scandium copper oxide (Sc3CuO6) (P-1); MACE-MPA-0+D3(BJ) (machine-learned potential); bulk modulus: 173 GPa
Cs2AgCuBr6 (I4/mmm); HSE06; volume: 34.1 Å³ per atom
Zn4SeS2Te (I-4); SevenNet-l3i5 (machine-learned potential); transverse speed of sound in a polycrystal: 2.210 km/s; elastic Debye temperature: 258.6 K
PdNi2Sn4 (C2/m), (001) surface, 15.2 Å film; HSE06; calculated band gap: 0.00 eV